Simulation summary

With r2SCAN, we obtain for a single additional In atom in RuSi [Pm-3m] (on a Si site, having kicked out the Si atom) a magnetic moment of In of 0 μB, a relaxation volume of 31.9 Å³, a shortest In-Ru distance of 2.65 Å and a shortest In-Si distance of 2.75 Å.